rev-vdW-DF2 predicts that H2 adsorbed on (112)-oriented, Si-terminated tetragonal WSi2 after prior adsorption of 9.6 H atoms/nm² (1.24 nm² surface supercell) (remark: this method missed its lab check on clean surfaces) has an adsorption energy ΔE_ads (exothermic negative) of -0.08 eV and a ΔΔE_ads vs. clean surface (positive = weaker binding) of -0.02 eV.

HSE gives a pair made of an Al atom occupying a Hf lattice site and a W atom occupying a Hf lattice site (Al_{Hf}–W_{Hf}) in HfZrO4 in #7 (polar orthorhombic phase, Hf and Zr in alternate (001) planes, charge 0, spin 1/2, about C1 symmetry, nucleus: Zr with 7 O at 2.01 to 2.35 Å, 3.46 Å from the atom with the most spin) (remark: hardly checked against measurements for such a metal; the isotropic part lacks core polarization) a b(⁹¹Zr) (axial hf coupling, A∥ = a + 2b) of 0.43 MHz.